rev-vdW-DF2 run on amorphous SiO2 slab bearing 4.1 OH per square nanometer of surface, band of the bend of OH bonded to Si (mixed with the motion of the slab's own bonds; one mode per cell) at the reacting site after the step O-H* + (O)2HfCl2* → (O)3HfCl* + HCl (earlier: HfCl4 binds at O-H and loses Cl as HCl, then the grafted group loses Cl as HCl to another O-H), supercell cross-section 1.5 nm² (remark: not checked against measurements; one small patch, and a learned potential made the glass; the product may have lower forms; less sure, as it couples to atoms that were held) finished: infrared intensity (per cell, field normal to the surface) = 40 km/mol